First-principles data

optB88-vdW//rev-vdW-DF2 predicts that (CH3)2NNH2 adsorbed on Mo(110) precovered with 1.1 PhMe per nm² (in-plane cell area 1.75 nm²) (remark: the same calculation in rev-vdW-DF2 missed its lab check on clean surfaces) has an adsorption energy E_ads (negative = bound) of -1.57 eV.
ωB97M-V//r²SCAN+rVV10 predicts that AlMe2(OiPr) adsorbed on hydroxylated β-Ga2O3(010), with 5.8 terminal OH and 5.8 bridging OH per nm² (coverage 0.73 per nm², intact) (remark: not checked against measurements; counts from the monomer, though the vapour can be largely dimers; a bond of the surface opens) has an adsorption energy (negative if bound) of -2.21 eV.
rev-vdW-DF2 predicts that Al(CH3)ClI on aluminum-terminated D0₂₃-structured ZrAl3(110) (remark: this method missed its lab check; some starts fell apart, so it may be short-lived) has an adsorption energy E_ads (negative = bound) of -2.02 eV and an E_form (ref. Al(s), CH4(g), HCl(g), HI(g), H2(g)) of -3.42 eV.
r²SCAN+rVV10//rev-vdW-DF2 gives SiBrI3 adsorbed on Mo/Si-terminated tetragonal MoSi2(110) (remark: the same calculation in rev-vdW-DF2 missed its lab check) an adsorption energy E_ads (negative = bound) of -3.04 eV and a ΔE_form (ref. HBr(g), SiH4(g), HI(g), H2(g)) of -5.88 eV.
optB88-vdW//rev-vdW-DF2 predicts that PF3 adsorbed on Al/Rh-terminated RhAl(110) precovered with 7.9 P per nm² (1.01 nm² cell) (remark: the same calculation in rev-vdW-DF2 missed its lab check on clean surfaces; the layer has a lower arrangement that the search missed; the search may have missed a lower arrangement of the layer) has an adsorption energy E_ads (negative = bound) of -0.48 eV.
RPBE//rev-vdW-DF2 gives AlH(CH3)2 adsorbed on Al-terminated Al3Ta(110) precovered with 17.2 F per nm² (1.4 nm² cell) (remark: the same calculation in rev-vdW-DF2 missed its lab check on clean surfaces; the surface itself rearranges; an adsorbed state may be short-lived; it may split as it lands; the layer has a lower arrangement that the search missed; may include a further rebuilding of the surface; the layer is metastable) an adsorption energy E_ads (negative = bound) of 0.19 eV.
r²SCAN+rVV10//rev-vdW-DF2 predicts that Rh(EtCp)(chd) adsorbed on Rh(111) precovered with 1.3 (EtCp) per nm² (1.57 nm² cell, chd: 1,3-cyclohexadiene) (remark: the same calculation in rev-vdW-DF2 missed its lab check on clean surfaces; the slab's lower magnetic state isn't used) has an adsorption energy E_ads (negative = bound) of -1.55 eV and a change in adsorption energy relative to the clean surface (positive = weaker binding) of 0.36 eV.
rev-vdW-DF2//r²SCAN+rVV10 predicts that SiMe3Cl adsorbed on fluorinated bixbyite In2O3(111), with 10.1 F per nm² (molecular adsorption, coverage 0.56 nm⁻²) (remark: not checked against measurements; one of several forms of this termination; at best metastable, as a reacted form is lower in r2SCAN+rVV10) has an adsorption energy (negative if bound) of -0.75 eV.
rev-vdW-DF2//r²SCAN+rVV10 gives NH2 adsorbate on hydroxylated α-phase Al2O3(0001) with surface densities of 5.1 nm⁻² terminal OH and 5.1 nm⁻² bridging OH (molecular adsorption, coverage 0.73 nm⁻²) (remark: not checked against measurements; at best metastable, as a reacted form is lower in r2SCAN+rVV10; a bond of the surface opens) an adsorption energy (negative if bound) of -1.02 eV.
vdW-DF2 gives BF3 on unpassivated, bare Pt(111) (molecular adsorption, coverage 0.94 nm⁻²) (remark: the same calculation in r2SCAN+rVV10 missed its lab check) an adsorption energy (negative if bound) of -0.21 eV.
RPBE//rev-vdW-DF2 predicts that adsorbed RuH2(PF3)4 on Ru(0001) with preadsorbed H at 10.1 atoms/nm² (in-plane cell area 1.59 nm²) (remark: the same calculation in rev-vdW-DF2 missed its lab check on clean surfaces; an adsorbed state may be short-lived; it may split as it lands; the search may have missed a lower arrangement of the layer) has an adsorption energy E_ads (negative = bound) of 0.32 eV.
r²SCAN+rVV10//rev-vdW-DF2 predicts that AlI3 adsorbed on Al/Sc-terminated Al3Sc(111) precovered with 2.5 acac per nm² (2.03 nm² cell, acac: acetylacetonate) (remark: the same calculation in rev-vdW-DF2 missed its lab check on clean surfaces; the layer rearranges into a higher form than its reference, and a lower one may exist; an adsorbed state may be short-lived) has an adsorption energy E_ads (negative = bound) of -1.66 eV.
RPBE-D3//r²SCAN+rVV10 predicts that MeOH adsorbed on hydroxylated tetragonal SrTiO3(001), SrO-ended, with 3.3 OH that bridge two Sr and 3.3 lattice OH per nm² (molecular adsorption, coverage 0.83 nm⁻²) (remark: not checked against measurements; the real surface's reconstruction is left out; the surface is metastable, as it has a lower form) has an adsorption energy (negative if bound) of -0.90 eV.
rev-vdW-DF2 predicts that Cp2Ru on the clean ZrN(100) surface (molecular adsorption, coverage 0.73 nm⁻²) (remark: the same calculation in r2SCAN+rVV10 missed its lab check; partly dissociated, with a bond stretched by over 18%) has an adsorption energy (negative if bound) of -1.59 eV.
RPBE-D3//r²SCAN+rVV10 gives the NO/MgO(100) adsorption system with a bare substrate (molecular adsorption, coverage 0.71 nm⁻²) (remark: not checked against measurements) an adsorption energy (negative if bound) of -0.30 eV.
r²SCAN+rVV10//rev-vdW-DF2 predicts that HI on Co/Si-terminated CoSi(100) with 6.0 preadsorbed I atoms/nm² (in-plane cell area 1.17 nm²) (remark: the same calculation in rev-vdW-DF2 missed its lab check on clean surfaces; the slab's lower magnetic state isn't used) has an adsorption energy E_ads (negative = bound) of -0.37 eV.
r²SCAN+rVV10 predicts that TaCl5 on fluorinated rutile TiO2(110) (5.2 terminal F and 5.2 bridging F per nm²) (molecular adsorption, coverage 0.87 nm⁻²) (remark: not checked against measurements; depends on the slab's thickness; the surface is metastable, as it has a lower form) has an adsorption energy (negative if bound) of -0.74 eV.
rev-vdW-DF2 gives TiCl4 adsorbed on Si-terminated C54-TiSi2(111) precovered with 17.6 H per nm² (1.36 nm² cell) (remark: this method missed its lab check on clean surfaces; the surface itself rearranges; the layer has a lower arrangement that the search missed; the search may have missed a lower arrangement of the layer; may include a further rebuilding of the surface) an adsorption energy E_ads (negative = bound) of -0.42 eV.
r²SCAN+rVV10 predicts that Mo(CO)6 adsorbed on Si0.5Ge0.5(100), with OH on each dimer's Si and H on its Ge, on alternate sides of the row (coverage 0.82 per nm², intact) (remark: not checked against measurements; one random arrangement of the alloy) has an adsorption energy (negative if bound) of -0.62 eV.
rev-vdW-DF2 gives CH3C(CH3)NCHCH2 adsorbed on the Al-terminated Ni2Al3(10-11) surface (remark: this method missed its lab check) an adsorption energy E_ads (negative = bound) of -2.89 eV and a ΔE_form with CH4, NH3 and H2 gases as the energy reference of 2.98 eV.
RPBE-D3//r²SCAN+rVV10 predicts that EtOH adsorbed on bare rutile GeO2(110) (molecular adsorption, coverage 0.93 nm⁻²) (remark: depends on the slab's thickness) has an adsorption energy (negative if bound) of -1.39 eV.
rev-vdW-DF2//r²SCAN+rVV10 gives Ru(EtCp)2 adsorbed on Ge(100)-(2×1), with one OH and one H on each dimer, and every OH on the same side of the row (molecular adsorption, coverage 0.78 nm⁻²) (remark: not checked against measurements) an adsorption energy (negative if bound) of -0.75 eV.
rev-vdW-DF2 predicts that CH3-precovered (6.5 nm⁻²), Al-terminated RuAl(100) with adsorbed AlH(CH3)2 (in-plane cell area 1.07 nm²) (remark: this method missed its lab check on clean surfaces) has an adsorption energy E_ads (negative = bound) of -1.22 eV and a change in adsorption energy relative to the clean surface (positive = weaker binding) of 0.77 eV.
rev-vdW-DF2 predicts that a NbBr5 adsorbate on Si-terminated NbSi2(10-12) bearing 7.8 Cl atoms nm⁻² (in-plane cell area 1.53 nm²) (remark: this method missed its lab check on clean surfaces; the surface itself rearranges; an adsorbed state may be short-lived; the layer has a lower arrangement that the search missed) has an adsorption energy E_ads (negative = bound) of -0.49 eV.
optB88-vdW//rev-vdW-DF2 gives CH3OH on Ir(111) with 2.9 preadsorbed CH2CHCH2 per nm² (in-plane cell area 1.03 nm²) (remark: the same calculation in rev-vdW-DF2 missed its lab check on clean surfaces) an adsorption energy E_ads (negative = bound) of -0.57 eV.
HSE06-D3//r²SCAN+rVV10 gives the O2/InAs(110) adsorption system with a bare substrate (molecular adsorption, coverage 0.64 nm⁻²) (remark: the same calculation in r2SCAN+rVV10 missed its lab check; a bond of the surface opens) an adsorption energy (negative if bound) of -0.49 eV.
rev-vdW-DF2 predicts that a Ni(CH2CHCH2)2 adsorbate on Si-terminated NiSi2(111) bearing 7.8 H atoms nm⁻² (in-plane cell area 1.15 nm²) (remark: this method missed its lab check on clean surfaces; the layer rearranges into a higher form than its reference, and a lower one may exist) has an adsorption energy E_ads (negative = bound) of -1.59 eV and a change in adsorption energy relative to the clean surface (positive = weaker binding) of 1.31 eV.
RPBE//rev-vdW-DF2 predicts that the ring species CH(SiCl3)CHCHCHCH adsorbed on HfSi(210) with Si as the outermost layer (b axis shortest, a axis longest) (remark: the same calculation in rev-vdW-DF2 missed its lab check) has an adsorption energy E_ads (negative = bound) of 0.25 eV and a ΔE_form (ref. HCl(g), SiH4(g), CH4(g), H2(g)) of 4.76 eV.
rev-vdW-DF2//r²SCAN+rVV10 gives Hf(NMe2)4 adsorbed on AlN(0001), with OH on three in four of the top Al atoms and H2O on the rest (molecular adsorption, coverage 1.00 nm⁻²) (remark: not checked against measurements; the slab has an unscreened polarization field; the surface is metastable, as it has a lower form; at best metastable, as a reacted form is lower in r2SCAN+rVV10) an adsorption energy (negative if bound) of -0.95 eV.
r²SCAN+rVV10//rev-vdW-DF2 predicts that atomic I adsorbed on Si-terminated tetragonal WSi2(112) precovered with 4.0 N(CH3)2 per nm² (1.24 nm² cell) (remark: the same calculation in rev-vdW-DF2 missed its lab check on clean surfaces) has an adsorption energy E_ads (negative = bound) of -2.63 eV and a change in adsorption energy relative to the clean surface (positive = weaker binding) of 0.21 eV.
r²SCAN+rVV10 predicts that WCl5 on unpassivated, bare Pd(111) (molecular adsorption, coverage 0.95 nm⁻²) (remark: this method missed its lab check) has an adsorption energy (negative if bound) of -3.61 eV.
HSE06-D3//r²SCAN+rVV10 gives C2H4 on the GaN(0001) surface with 3/4 ML NH2 and 1/4 ML NH3 on the top Ga atoms (molecular adsorption, coverage 0.95 nm⁻²) (remark: not checked against measurements; the slab has an unscreened polarization field) an adsorption energy (negative if bound) of -0.24 eV.